Formula, Space group, Theory, Average electron effective mass [m_e]
orthorhombic Cu₂Rb₂SSe, "Amm2, No. 38", r2SCAN+rVV10, 0.39